DFT results

Q: What does SevenNet-0 (machine-learned potential) give for ordered Ta<sub>0.5</sub>Nb<sub>0.5</sub>C (P-6m2, No. 187)?
A: The average volume per atom is 11.7 Å^3/atom.

Q: What does PBE give for CdMg2Zn2O5 (Cm)?
A: The average volume per atom is 13.1 Å^3/atom.

Task: estimate the PBE result for LuScSiGeO<sub>7</sub> (P1, No. 1).
Answer: ρ 5.131 g/cm^3, ⟨d<sub>NN</sub>⟩ 1.775 Å, lattice constant a 4.851 Å, lattice constant b 5.512 Å, lattice parameter c 5.560 Å and average distance between Si and its 4 nearest neighbours 1.652 Å

Task: estimate the GFN1-xTB (tight binding) result for ordered Sn<sub>0.1</sub>Ge<sub>0.1</sub>Si<sub>0.8</sub>C (Pm, No. 6).
Answer: calculated band gap 2.01 eV